Cs3BP2 in C2/c, no. 15 was studied in r²SCAN+rVV10, where its dE_g/dP equals 32.6 meV/GPa, its calculated dE_g/d ln V equals -0.57 eV, its calculated rate of change of the minimum vertical gap with the natural logarithm of volume equals -0.48 eV and its bulk modulus B equals 17.6 GPa. FrGdSe4 in P4/nbm, no. 125 was studied in r²SCAN+rVV10, where its E_form equals -1.35 eV per atom. Within r²SCAN+U, NaPuO(PO4) in C2/c is found to have an opposite-spin valence band edge below the VBM of 1.30 eV and an onset of opposite-spin states above the bottom of the conduction band of 1.45 eV. Sc3IrGa2 in P4/mmm, no. 123 was studied in r²SCAN, where its (ρλ)_max (worst transport axis) equals 21.1 ×10⁻¹⁶ Ω m². Eu2BN2Cl in R-3m was studied in r²SCAN, where its electric field gradient Vzz at Eu equals 19.6 ×10²¹ V/m², its Eu-site field-gradient asymmetry parameter equals 0.00, its Eu quadrupolar coupling magnitude equals 429 MHz, its highest zero-field quadrupole resonance frequency of the Eu nuclei equals 129 MHz, its electric field gradient Vzz at B equals -3.52 ×10²¹ V/m² and its B-site field-gradient asymmetry parameter equals 0.00. Rb3YF7 in Cm, no. 8 was studied in r²SCAN, where its net spin moment equals 0.09 μB per atom. Pd9Ge2Bi in P4/mmm, no. 123 was studied in r²SCAN, where its E_form equals -0.30 eV per atom. cesium hydrogen monofluorophosphate (CsHPO3F) in P-1, no. 2 was studied in r²SCAN, where its average volume per atom equals 16.3 Å³ per atom. Within r²SCAN, VPt7Ge2 in I4/mmm, no. 139 is found to have an incompressibility of 213 GPa. 121Sb Mössbauer spectroscopy of Sc3SbO7 in C2221, no. 20 was studied in r²SCAN, where its Sb Mössbauer isomer shift with respect to InSb equals 8.51 mm/s, its Mössbauer quadrupole coupling of antimony equals -5.44 mm/s, its electric field gradient Vzz at Sb equals 12.4 ×10²¹ V/m² and its Sb-site field-gradient asymmetry parameter equals 0.18. NbV5Ga2 in Pbam, no. 55 was studied in r²SCAN, where its magnetisation μ0M equals 0.058 T and its spin polarization at the Fermi level equals 16 %. Dy3Co2Ge4 in C2/m, no. 12 was studied in r²SCAN, where its C46 equals 8.9 GPa. Within HSE, HfS2 in R-3m is found to have a calculated smallest direct gap of 2.77 eV, a calculated Eg (with SOC) of 1.81 eV and a calculated lowest direct bandgap including spin-orbit interaction of 2.77 eV. When HfS2 (phase not stated) is measured, the band gap is 1.96 eV (single crystal, 298 K, indirect, E perpendicular to c, optical transmission). Li7PtO6 in R3, no. 146 was studied in r²SCAN, where its Fermi-level density of states g(EF) in the presence of SOC equals 0.47 per eV per atom and its cohesion energy calculated with SO coupling equals 4.07 eV per atom. Within r²SCAN+U+rVV10, Mn(OH)F in R3m, no. 160 is found to have an energy above the ground-state hull of 25 meV per atom and a ρ of 3.37 g/cm^3. Na3Li3CrBr8 in C2/m, no. 12 was studied in r²SCAN+U+rVV10, where its electron m* (∥ b) equals 1.8 m0, its me* along c equals 2.9 m0 and its electron effective mass m* parallel to the reciprocal axis a* equals 20 m0. Within r²SCAN, La4CoAg3 in P4/mmm, no. 123 is found to have a net spin moment of 0.00 μB per atom. Within r²SCAN+U, TlCaCrF6 in Imma, no. 74 is found to have an avg. Bader vol. (Tl) of 31.0 Å^3, an avg. Bader vol. (Ca) of 11.9 Å^3, an avg. Bader vol. (Cr) of 7.5 Å^3 and an avg. Bader vol. (F) of 14.8 Å^3. Rb3CeNd2Se6 in C2/m, no. 12 was studied in r²SCAN+rVV10, where its dNN(Nd–Se) equals 2.98 angstrom, its dNN(Ce–Se) equals 2.99 angstrom and its dNN(Rb–Se) equals 3.43 angstrom. Within r²SCAN, ZrTaCu2Ge4 in P4mm, no. 99 (remark: metallic, and in good metals electrons carry most of the heat) is found to have a B/G of 1.62, a longitudinal wave velocity of 5.35 km/s, a shear wave velocity of 3.11 km/s, a mean sound speed of 3.45 km/s, a Debye temperature TD of 410 K and a minimum lattice thermal conductivity of 1.0 W/(m K). Within r²SCAN+U+rVV10, PbMnGe2Cl8 in P-1, no. 2 is found to have a Mn spin moment magnitude (with SOC) of 4.46 μ_B. C4H5FO2 in P21/c was studied in r²SCAN+rVV10, where its mh at 10° to the (100) plane normal equals 5.5 m0, its hole effective mass along the b axis equals 6.8 m0 and its valence-band hole effective mass at an angle of 10° to c equals 15 m0. Within r²SCAN+rVV10, Ba2GeN in Pnma is found to have an E_form of -0.74 eV per atom. Within HSE, TlHgCrF6 in P312, no. 149 is found to have a maximum absolute site-projected moment within Cr spheres of 2.44 μ_B.